Ir32In15AlB32 (C2/m), (11-1) surface plane by r²SCAN -> surface energy σ 1.36 J m-2
CuBe2GaTe4 (I-4) by HSE -> calculated minimum direct band gap 1.83 eV, calculated band gap including spin-orbit coupling 1.35 eV
ZrNi2B2 (I4/mmm) by r²SCAN -> V/N 10.3 A^3/atom
SbSiTe3 (R-3) by the study of doping limits (r2SCAN+rVV10, against HSE06's band edges) -> p-type doping limit relative to the valence band maximum -0.54 eV
Ti6Ga2C (P4/mmm) by r²SCAN -> magnetic moment 0.00 μB per atom
B-type Lu2O3 by HSE -> calculated E_g 5.72 eV [measured: Lu2O3 (cubic, Ia-3): band gap 5.8 eV]
Zr5Sb3 (P63/mcm) by r²SCAN (remark: the magnetic order is undecided) -> magnetic moment 0.17 μB per atom
Lu5NiPb3 (P-62m) by r2SCAN+rVV10 -> magnetic moment 0.00 μB per atom